DFT results

Task: estimate the DFT-LDA result for the perovskite phase of LaAlO₃ ((111)-oriented film under +2% biaxial strain, space group R3̄c) (remark: not checked against measurements).
Answer: computed VBM–CBM gap 3.91 eV

Task: estimate the r2SCAN meta-GGA result for polar o-Hf₀.₅Zr₀.₅O₂ with 6.25% of the cations replaced by Sc and 1.56% of the O sites left vacant as compensation (on a (001) polar-phase template at +3% epitaxial strain, in its own energetically favored orientation, one Hf₁₅Zr₁₅Sc₂O₆₃ quasirandom configuration) (remark: not checked against measurements).
Answer: computed VBM–CBM gap (counting any defect levels) 4.02 eV

Q: What does HSE06 on r2SCAN+rVV10 geometries give for Ti-substituted HfO₂ (monoclinic, P21/c) with a Ti cation fraction of 6.25% (on a (111) polar-phase template at +1% epitaxial strain, in its own energetically favored orientation, one Hf₃₀Ti₂O₆₄ quasirandom configuration) (remark: not checked against measurements; the monoclinic phase is strongly distorted)?
A: The computed VBM–CBM gap (counting any defect levels) is 5.01 eV.

Q: What does HSE06 on r2SCAN+rVV10 geometries give for polar o-Hf₀.₅Zr₀.₅O₂ with 12.5% of the cations replaced by Y and 3.12% of the O sites left vacant as compensation ((111) epitaxial film, 0% biaxial strain, alloy modeled by one Hf₁₄Zr₁₄Y₄O₆₂ SQS) (remark: not checked against measurements)?
A: The computed VBM–CBM gap (counting any defect levels) is 5.31 eV.